Calculated properties

Al6 Co1 Ir2 Nb3 (Cmmm, no. 65) was studied in DFT (LDA) (remark: doubtful: it includes the strain energy of another functional's geometry), where its heat of formation equals -0.59 eV/atom.

Au2 Co1 Ir1 Sr8 (I4/mmm, no. 139) was studied in DFT (LDA), where its net spin moment equals 0.00 Bohr magnetons per atom.